Computed values

formula  symmetry  case  experimental value  functional  remark  result
Rb3GaO3  C2/m  -  -  an optimally tuned hybrid with spin-orbit coupling  -  calculated E_gap 5.32 eV
CuBC4N4  P-43m  -  -  r2SCAN, harmonic  -  lowest Γ-point optical phonon frequency (r2SCAN, negative if imaginary) 83 cm-1; r2SCAN maximum zone-center phonon frequency without the nonanalytic correction 2315 cm-1; lowest cell-doubling phonon frequency (r2SCAN, negative if imaginary) 28 cm-1; frequency of the leading phonon instability in r²SCAN (negative, 0 if no mode is unstable) 0 cm-1; maximum phonon energy ħω_max (r²SCAN) 2315 cm-1; ⟨ωph⟩ (r2SCAN) 620 cm-1
Hf5Ti3N  P63/mcm  (10-10) surface  -  r²SCAN  -  γ_surf 1.81 J/m^2
Zr4AlN2  #194  -  -  r²SCAN  the magnetic order is undecided  maximum atomic magnetic moment μ_max 0.07 μB; magnetization 0.06 T; Fermi-level spin polarization magnitude 30 %
Ag2MgGeO4  #7  -  -  r²SCAN  -  net magnetization 0.00 μB/atom
AgGeAsS  #160  -  -  r²SCAN  -  mass per unit volume 5.16 g/cm^3; energy above the convex hull of competing phases 44 meV per atom; E_coh per atom 3.29 eV per atom; density of states at the Fermi level 0.03 per eV per atom
La2AgSe  #63  -  -  HSE06  -  calculated E_gap 0.00 eV
Hf2TiO6  Pbcn  gap: HSE06, wavelength: 589, thickness: 500  -  an independent-particle absorption spectrum (r2SCAN, shifted to HSE06's gap)  -  calculated blueshift of the optical absorption onset from the electronic band gap 0.06 eV; index of refraction n for 589 nm light 2.18; optical anisotropy Δn (589 nm) 0.088
Li7W5O16  #1  -  -  r2SCAN+U+rVV10  -  net magnetization 0.00 μB/atom
baddeleyite-type NbON  -  -  -  DD-r2SCANH with spin-orbit coupling  -  energy by which the lowest direct gap exceeds the band gap with the DD-r2SCANH functional 0.13 eV
Th5As4Se  #71  -  -  r2SCAN+rVV10  -  compression modulus 108 GPa
Ba3LaO4  #12  -  -  r2SCAN+rVV10  -  mass per unit volume 6.48 g/cm^3; energy above the convex hull of competing phases 11 meV per atom; E_coh per atom 5.71 eV per atom; density of states at the Fermi level 0.22 per eV per atom
CsAg3Se2  #12  -  -  an optimally tuned hybrid (PBE-based, with a spin-orbit correction)  -  calculated direct–fundamental bandgap difference (optimally tuned hybrid functional) 0.00 eV
Rb2AgNbS4 (011)  #70  -  -  r²SCAN  -  γ_surf 0.14 J/m^2
CuGa3As2Te2  #115  Zn interstitial defect  -  the study of a defect (r2SCAN+rVV10, against HSE06's band edges)  -  defect formation energy for a midgap Fermi level, minimized over the allowed atomic chemical potentials 2.47 eV; ΔEf of the interstitial (EF at mid-gap, μ of the pure element) 1.84 eV
Mg3ZnTe4  #31  -  -  r2SCAN+rVV10  -  shear modulus 15 GPa; Young's modulus E 39 GPa
LaCuSi (10-12)  #194  -  -  r²SCAN  -  work function Φ 3.35 eV
pseudobrookite MgTi2O5  -  -  formation enthalpy -2509.3 kJ/mol (298 K, solution calorimetry)  r²SCAN  -  ΔEf -3.27 eV per atom
Hf3Ir  #121  species: O2  -  r²SCAN  -  exothermicity of the O2 uptake reaction 11.98 eV per molecule; gravimetric O2 uptake in the first step 0.4 %
Ti5TaC5  Cm  -  -  r²SCAN  -  mass per unit volume 6.43 g/cm^3; energy above the convex hull of competing phases -18 meV per atom; E_coh per atom 7.29 eV per atom; density of states at the Fermi level 0.31 per eV per atom
BiAsTeSe2  #160  -  -  HSE06  -  calculated E_gap 0.46 eV
Cu2CdGeSeS3  #8  -  -  DD-r2SCANH with spin-orbit coupling  -  calculated E_gap 1.33 eV
Al2SbP  #122  -  -  HSE06 with spin-orbit coupling  -  overall proportion of VBM spin polarization along one axis from HSE06 50 %; CBM spin splitting (HSE06) 0.000 meV; linear spin-splitting coefficient at the conduction band minimum (HSE06) 0.01 eV Å; Rashba contribution to the spin texture at the conduction band edge (HSE06) 0.00 %; valley splitting at the valence band maximum (HSE06) 0.000 meV; HSE06 lowest direct band gap minus fundamental band gap, both including spin–orbit coupling 0.00 eV
NaNiAsO4  #148  -  -  r²SCAN  -  compression modulus 80 GPa
Hg3CdSe4  Pmn21  interstitial Cd  -  a hydrogen-like model (on r2SCAN+rVV10's band mass)  a hydrogen-like estimate  HSE06 donor ionization energy 0.00 eV; deepest defect energy level above the VBM or below the CBM, whichever is closer (DFT-HSE06) 0.01 eV
Pb2Bi2Se5  Pnma  -  -  r2SCAN+rVV10  -  net magnetization 0.00 μB/atom
Hf(CN2)2  #60  -  -  HSE06  -  calculated lowest direct bandgap 3.85 eV
Sr12Ga14O33 (121)  #82  -  -  r²SCAN  -  γ_surf 0.95 J/m^2
TlSc4Se3  #194  -  -  r²SCAN  -  V/N 21.6 Å^3/atom
BiCoO3  #62  -  -  r2SCAN+rVV10  -  compression modulus 206 GPa
NaNdO2  #141  U: 5, valence: 3  -  r2SCAN+U, with Nd³⁺ and U = 5 eV  -  highest filled 4f level in r2SCAN+U -1.8 eV; lowest-lying empty 4f level position calculated with r2SCAN + Hubbard U 5.0 eV
SmGa2  #191  -  -  r²SCAN  -  mass per unit volume 7.39 g/cm^3; energy above the convex hull of competing phases -69 meV per atom; density of states at the Fermi level 0.38 per eV per atom